First-principles data

Q: What does PBEsol give for a (100)-oriented PtNa2S2 surface (Cmc21) (t_film = 5.3 Å)?
A: The work function is 4.20 eV.

Q: What does HSE12s give for a (11-20)-oriented Ni3PtSc4 surface (R-3m) (t_film = 8.9 Å)?
A: The work function is 3.51 eV.

Q: What does r²SCAN+rVV10 give for an As-on-Te substitution (AsTe) (next to 2 Mn and 1 Ti) in a sheet of MnTi2Te6 (1 of 18 replaced)?
A: The work function is 5.03 eV.

Task: estimate the HSE06 result for a (001)-oriented Nb2HfGe surface (Cmcm) (t_film = 6.1 Å).
Answer: work function 4.15 eV

Task: estimate the LDA result for a (11-20)-oriented InTi2 surface (P63/mmc) (t_film = 4.7 Å).
Answer: work function 4.30 eV

Task: estimate the HSE06 result for the (110) surface of TiNi4 (I4/m) (4.0 Å film).
Answer: work function 4.48 eV

Task: estimate the OFR2 result for a sheet of CoRe2O8 (P-3m1) (2 layers).
Answer: work function 6.61 eV

Task: estimate the PBEsol result for the (10-10) surface of Y2Fe3Al (P63/mmc) (8.9 Å film).
Answer: work function 3.00 eV

Q: What does v2-sregTM give for the (110) surface of Hf5CoZn4 (P4/mmm) (6.8 Å film)?
A: The work function is 4.38 eV.

Q: What does PBEsol give for a film, in (100) orientation, of Pd8Nb (slab thickness ca. 8 Å, Miller indices {110} in the underlying cubic lattice, Ag substitution at the outermost Pd positions)?
A: The work function is 4.51 eV.

Q: What does LDA give for a (11-20)-oriented Co2RhMo surface (P3m1) (t_film = 6.6 Å)?
A: The work function is 4.19 eV.

Task: estimate the PBEsol result for the (100) surface of YCu2Ga2 (P4/nmm) (8.1 Å film).
Answer: work function 4.14 eV

Task: estimate the LDA result for a (311)-oriented fluorite-type Sn2Pt surface (Fm-3m) (t_film = 5.8 Å) (remark: doubtful).
Answer: work function 4.58 eV

Q: What does HSE06 give for a (101)-oriented Al4CuNi5 surface (P4/mmm) (t_film = 11.3 Å)?
A: The work function is 4.24 eV.

Q: What does r2SCAN give for a (100)-oriented Ag6Pd2Mg surface (C2/m) (t_film = 11.5 Å)?
A: The work function is 4.11 eV.

Task: estimate the r2SCAN result for a (110)-oriented PtIrW2 surface (P4/mmm) (t_film = 5.8 Å).
Answer: work function 4.73 eV

Q: What does HSE12s give for the (10-10) surface of Ba2LaAg6 (P6/mmm) (14.4 Å film)?
A: The work function is 2.83 eV.

Task: estimate the LDA result for a (101)-oriented Nb2Si surface (I4/mcm) (t_film = 9.8 Å).
Answer: work function 4.16 eV

Task: estimate the r2SCAN result for a (100)-oriented Zn2Pt2Ba surface (I4/mmm) (t_film = 10.8 Å).
Answer: work function 3.36 eV

Q: What does r2SCAN give for a (110)-oriented AlW4Ta5 surface (P4/mmm) (t_film = 4.6 Å)?
A: The work function is 4.76 eV.

Q: What does LDA give for Bi substituting for Se in a sheet of NbWS3Se (1 in 6) (remark: doubtful)?
A: The work function is 6.00 eV.

Task: estimate the HSE06 result for a (11-20)-oriented Sn2Ir3Ti2 surface (R3m) (t_film = 8.8 Å).
Answer: work function 4.29 eV

Q: What does HSE06 give for a (001)-oriented CoMn3Si surface (P213) (t_film = 6.0 Å) (remark: doubtful)?
A: The work function is 3.85 eV.

Task: estimate the PBEsol result for the (010) surface of La2CoPtGe4 (Amm2) (6.4 Å film).
Answer: work function 3.81 eV